Simulation summary

[LDA on r2SCAN+rVV10 geometries] freestanding HfO2 membrane with (-111) faces and 6 cation layers, derived from the monoclinic P21/c polymorph, bare, doped with 1 Al for Hf and 1 interstitial H per 44 Å² cell, dopants in the middle layers (remark: not checked against measurements): solution energy (taking up corundum and H2O and giving off monoclinic HfO2) = 0.958 eV per Al, magnitude of the change on doping in the vacuum-level step = 0.25 eV
[r2SCAN+rVV10] isolated slab with 6 metal-atom layers built from bulk ferroelectric Pca21 ZrO2 in the (001) orientation, polar axis c, 1×2 cell, with 2 × (OH⁻ added on the positive face and H⁺ added on the negative face), doped with 1 Al for Zr and 1 interstitial H per 53 Å² cell, dopants in the outermost cation layer at the polarization's negative face (remark: not checked against measurements): solution energy (taking up corundum and H2O and giving off monoclinic ZrO2) = -0.823 eV per Al